{"formula": "ordered In0.4Al0.6P", "sg": "Cm, monoclinic", "case": "neutral vacant aluminum site (site 1 of 3), 30-atom host supercell, chemical potentials taken from the elemental phases", "xc": "SevenNet-0 (machine-learned potential)", "E_form [eV]": 2.74}